Calculated properties

r²SCAN and r²SCAN+rVV10 predicts that AgAlTeSe (Cc, #9) has a refractive indices for light polarised (at θ = 20° from z and φ = 180° from x) of 2.593, a refractive indices for light polarised (along b) of 2.647 and a refractive indices for light polarised (at θ = 70° from z and φ = 0° from x) of 2.652.